First-principles data

Sn3GeO4 (space group Cm), at p = 8 GPa | rev-vdW-DF2 | volume 14.6 Å³/atom
SnGe (space group Fmmm), [010], [100] shear strain component = +1.5% | PBE (remark: without LO-TO splitting) | top optical phonon 192 cm-1
bismuth monotelluride (space group F-43m) | PBE+D3(BJ) | density of states within about 0.2 eV of the Fermi level 0.828 states/eV per atom | mean Fermi velocity 6.167 10⁵ m/s | energy relative to the P-3m1 structure 500.6 meV/atom
CdSnO2 (space group Cm), at the lattice parameters of SnGeO2 | rVV10 | theoretical band gap 0.77 eV
6H-silicon carbide, P63mc starting geometry (form 1) | PBE | theoretical smallest direct gap 3.125 eV; vs experiment: SiC (cubic, F-43m): smallest direct gap 6.0 eV (300 K)
IrMn3 (space group P6_3/mmc) | LDA | density of states within about 0.2 eV of the Fermi level 1.035 states/eV per atom
Ga3InN3As (space group P3m1) | GFN1-xTB (tight binding) | elastic constant C44 24.98 GPa | Poisson's ratio (Hill average) 0.327 | Vickers hardness (empirical estimate) 4.639 GPa | longitudinal speed of sound in a polycrystal 4.620 km/s | transverse speed of sound in a polycrystal 2.344 km/s | elastic Debye temperature 308.1 K
Ni2Pt3CoFe2 (space group Pmm2), biaxial ε∥ = +0.5%, (001) plane | PBEsol | theoretical band gap 0.00 eV
SnSi11 (space group C2) | r2SCAN | theoretical smallest direct gap 0.827 eV
CrTiCN (space group Pm) | r2SCAN | largest spin moment on one atom 2.456 μB
CaNa (space group P4/mmm), at the lattice parameters of SrCa | PBEsol | density of states within about 0.2 eV of the Fermi level 0.828 states/eV per atom
AlAuSeTe (space group P3m1), at p = 2 GPa | PBE | volume 27.7 Å³/atom
Ta3NbC4 (space group Pm-3m), +2.4% biaxial strain in the (001) plane | r2SCAN (remark: doubtful: it includes the strain energy of another functional's geometry) | energy relative to the unstrained cell 27.52 meV/atom
CsNbWO6 (space group Imma), +4.5% biaxial strain in the (100) plane | PBE | volume 17.2 Å³/atom
FeMnGe4 (space group I422), (100) in-plane biaxial strain of +2%, no out-of-plane cell relaxation | PBEsol | mean distance to the nearest neighbour 2.530 Å | shortest distance from Ge to its first shell of neighbours 2.545 Å | longest distance from Ge to its first shell of neighbours 3.178 Å
In2PAs (space group Pmm2), biaxial ε∥ = +3%, (001) plane | PBEsol | energy relative to the unstrained cell 10.81 meV/atom | mean in-plane stress, positive in tension 2.139 GPa